DFT results

At the ωB97M-V//ωB97X-D3(BJ) level, a gas-phase ligand-exchange intermediate (reactants MoO2I2 + TiCl4, products MoO2ClI + TiCl3I) (singlet, with both the old and the new bonds) (remark: not checked against measurements) shows an enthalpy at 298 K relative to the separated reactants of 29.9 kJ/mol.
According to HSE06 on r2SCAN geometries, a Zn atom (bonded to 4 O; 3.60 Å from the defect) at an O vacancy holding two H (charge +2; as one H on metal and a hydroxyl; the missing O was bonded to 2 In and 2 Zn; nearest metals Zn at 2.2 Å, In at 2.2 Å, Zn at 2.3 Å, In at 2.6 Å and In at 2.9 Å) in amorphous In-Zn mixed oxide with a molar In-to-Zn ratio of 2:1 (remark: such values missed their lab check; a learned potential made the glass; includes a lasting rearrangement of the glass) has a quadrupole coupling C_Q of ⁶⁷Zn of 7.6 MHz.
At the ωB97M-V/SMD//B3LYP-D4 with 12 explicit outer waters level, aqueous [Mn(H2PO4)(OH)(H2O)4]⁺ (octahedral, quintet, ligand bound by 1 phosphoryl O, protonated at phosphoryl O ×2; ligand, in any protonation state: phosphate) shows a total intrinsic atomic orbital charge on the outer waters of 0.49 e.
At the PBEsol level, Mn diffusion in Rh (bulk) (remark: the same calculation in r2SCAN missed its lab check) shows an activation energy including any defect formation of 3.91 eV.